Computed values

1. RbPdO6Br (P312): LDA elastic constant C33 69.38 GPa, elastic constant C44 18.10 GPa, Poisson's ratio (Hill average) 0.302, longitudinal speed of sound in a polycrystal 4.851 km/s, transverse speed of sound in a polycrystal 2.585 km/s, elastic Debye temperature 351.9 K
2. Mg3Au4Zn (P4/mmm): PBEsol phonon-limited resistivity at 300 K 8 μΩ cm
3. PtIr2Ti3 (P4/mmm, #123): PBEsol+DMFT largest lasting moment of a d shell in the paramagnet 0.216 μB, largest instantaneous moment of a d shell 1.599 μB, mass enhancement of the quasiparticles 1.180
4. ordered NaBa0.5Sr0.5Bi (P-4m2, #115): PET-OMAD-S (machine-learned potential) energy of formation -0.7 eV/atom